Computed values

gaseous SiI(OMe)3 (name: iodotrimethoxysilane) was studied in binary-encounter-Bethe (BEB) theory on Hartree-Fock orbitals with an ωB97M-V threshold (remark: not checked against measurements), where its electron-impact ionization rate coefficient (Maxwellian electrons, kT = 2 eV) equals 5.8e-16 m³/s, its electron-impact ionization rate coefficient (Maxwellian electrons, kT = 3 eV) equals 4.4e-15 m³/s, its electron-impact ionization rate coefficient (Maxwellian electrons, kT = 5 eV) equals 2.7e-14 m³/s and its electron-impact ionization rate coefficient (Maxwellian electrons, kT = 10 eV) equals 1.3e-13 m³/s. Within binary-encounter-Bethe (BEB) theory on Hartree-Fock orbitals with an ωB97M-V threshold, gaseous Si(OH)(OEt) (name: ethoxo(hydroxo)silicon) (remark: not checked against measurements) is found to have an electron-impact ionization rate coefficient (Maxwellian electrons, kT = 2 eV) of 2.7e-16 m³/s, an electron-impact ionization rate coefficient (Maxwellian electrons, kT = 3 eV) of 2.1e-15 m³/s, an electron-impact ionization rate coefficient (Maxwellian electrons, kT = 5 eV) of 1.4e-14 m³/s and an electron-impact ionization rate coefficient (Maxwellian electrons, kT = 10 eV) of 7.3e-14 m³/s. gaseous Ge(CH2SiMe3)Cl3 (name: trichloro(trimethylsilylmethyl)germane) was studied in binary-encounter-Bethe (BEB) theory on Hartree-Fock orbitals with an ωB97M-V threshold (remark: not checked against measurements), where its electron-impact ionization rate coefficient (Maxwellian electrons, kT = 2 eV) equals 3.3e-16 m³/s, its electron-impact ionization rate coefficient (Maxwellian electrons, kT = 3 eV) equals 3.6e-15 m³/s, its electron-impact ionization rate coefficient (Maxwellian electrons, kT = 5 eV) equals 2.8e-14 m³/s and its electron-impact ionization rate coefficient (Maxwellian electrons, kT = 10 eV) equals 1.7e-13 m³/s. Within binary-encounter-Bethe (BEB) theory on Hartree-Fock orbitals with an ωB97M-V threshold, gaseous Y(SiH3)Cl2 (name: dichloro(silyl)yttrium) (remark: not checked against measurements; Hartree-Fock's electronic state may differ from DFT's) is found to have an electron-impact ionization rate coefficient (Maxwellian electrons, kT = 2 eV) of 5e-16 m³/s, an electron-impact ionization rate coefficient (Maxwellian electrons, kT = 3 eV) of 3.9e-15 m³/s, an electron-impact ionization rate coefficient (Maxwellian electrons, kT = 5 eV) of 2.4e-14 m³/s and an electron-impact ionization rate coefficient (Maxwellian electrons, kT = 10 eV) of 1.2e-13 m³/s. Within binary-encounter-Bethe (BEB) theory on Hartree-Fock orbitals with an ωB97M-V threshold, gaseous InBr3(py) (name: tribromo(pyridine)indium) (remark: not checked against measurements) is found to have an electron-impact ionization rate coefficient (Maxwellian electrons, kT = 2 eV) of 8.3e-16 m³/s, an electron-impact ionization rate coefficient (Maxwellian electrons, kT = 3 eV) of 6.7e-15 m³/s, an electron-impact ionization rate coefficient (Maxwellian electrons, kT = 5 eV) of 4.1e-14 m³/s and an electron-impact ionization rate coefficient (Maxwellian electrons, kT = 10 eV) of 2e-13 m³/s. Within binary-encounter-Bethe (BEB) theory on Hartree-Fock orbitals with an ωB97M-V threshold, gaseous NbBr5 (name: niobium pentabromide) (remark: not checked against measurements; Hartree-Fock's electronic state may differ from DFT's) is found to have an electron-impact ionization rate coefficient (Maxwellian electrons, kT = 2 eV) of 6e-16 m³/s, an electron-impact ionization rate coefficient (Maxwellian electrons, kT = 3 eV) of 5.3e-15 m³/s, an electron-impact ionization rate coefficient (Maxwellian electrons, kT = 5 eV) of 3.5e-14 m³/s and an electron-impact ionization rate coefficient (Maxwellian electrons, kT = 10 eV) of 1.8e-13 m³/s. gaseous AlMe(AsH3) (name: (arsine)(methyl)aluminium) was studied in binary-encounter-Bethe (BEB) theory on Hartree-Fock orbitals with an ωB97M-V threshold (remark: not checked against measurements), where its electron-impact ionization rate coefficient (Maxwellian electrons, kT = 2 eV) equals 1.4e-15 m³/s, its electron-impact ionization rate coefficient (Maxwellian electrons, kT = 3 eV) equals 7e-15 m³/s, its electron-impact ionization rate coefficient (Maxwellian electrons, kT = 5 eV) equals 3.1e-14 m³/s and its electron-impact ionization rate coefficient (Maxwellian electrons, kT = 10 eV) equals 1.2e-13 m³/s. Within binary-encounter-Bethe (BEB) theory on Hartree-Fock orbitals with an ωB97M-V threshold, gaseous MgH(NH2) (name: amidohydridomagnesium) (remark: not checked against measurements) is found to have an electron-impact ionization rate coefficient (Maxwellian electrons, kT = 2 eV) of 3.5e-16 m³/s, an electron-impact ionization rate coefficient (Maxwellian electrons, kT = 3 eV) of 2.4e-15 m³/s, an electron-impact ionization rate coefficient (Maxwellian electrons, kT = 5 eV) of 1.3e-14 m³/s and an electron-impact ionization rate coefficient (Maxwellian electrons, kT = 10 eV) of 5.5e-14 m³/s. Within binary-encounter-Bethe (BEB) theory on Hartree-Fock orbitals with an ωB97M-V threshold, gaseous ZnMeBr (name: bromo(methyl)zinc) (remark: not checked against measurements) is found to have an electron-impact ionization rate coefficient (Maxwellian electrons, kT = 2 eV) of 3.5e-16 m³/s, an electron-impact ionization rate coefficient (Maxwellian electrons, kT = 3 eV) of 2.8e-15 m³/s, an electron-impact ionization rate coefficient (Maxwellian electrons, kT = 5 eV) of 1.7e-14 m³/s and an electron-impact ionization rate coefficient (Maxwellian electrons, kT = 10 eV) of 7.9e-14 m³/s. gaseous SiMe2(nPr) (name: dimethyl(propyl)silicon) was studied in binary-encounter-Bethe (BEB) theory on Hartree-Fock orbitals with an ωB97M-V threshold (remark: not checked against measurements), where its electron-impact ionization rate coefficient (Maxwellian electrons, kT = 2 eV) equals 8.4e-16 m³/s, its electron-impact ionization rate coefficient (Maxwellian electrons, kT = 3 eV) equals 4.7e-15 m³/s, its electron-impact ionization rate coefficient (Maxwellian electrons, kT = 5 eV) equals 2.6e-14 m³/s and its electron-impact ionization rate coefficient (Maxwellian electrons, kT = 10 eV) equals 1.3e-13 m³/s. gaseous iPrCp (name: isopropylcyclopentadienyl radical) was studied in binary-encounter-Bethe (BEB) theory on Hartree-Fock orbitals with an ωB97M-V threshold (remark: not checked against measurements; its ionization threshold is unsure), where its electron-impact ionization rate coefficient (Maxwellian electrons, kT = 2 eV) equals 6.3e-16 m³/s, its electron-impact ionization rate coefficient (Maxwellian electrons, kT = 3 eV) equals 4.2e-15 m³/s, its electron-impact ionization rate coefficient (Maxwellian electrons, kT = 5 eV) equals 2.5e-14 m³/s and its electron-impact ionization rate coefficient (Maxwellian electrons, kT = 10 eV) equals 1.2e-13 m³/s. Within binary-encounter-Bethe (BEB) theory on Hartree-Fock orbitals with an ωB97M-V threshold, gaseous ZnEt2 (name: diethylzinc (DEZ)) (remark: not checked against measurements) is found to have an electron-impact ionization rate coefficient (Maxwellian electrons, kT = 2 eV) of 4.2e-16 m³/s, an electron-impact ionization rate coefficient (Maxwellian electrons, kT = 3 eV) of 3.1e-15 m³/s, an electron-impact ionization rate coefficient (Maxwellian electrons, kT = 5 eV) of 1.9e-14 m³/s and an electron-impact ionization rate coefficient (Maxwellian electrons, kT = 10 eV) of 9.9e-14 m³/s.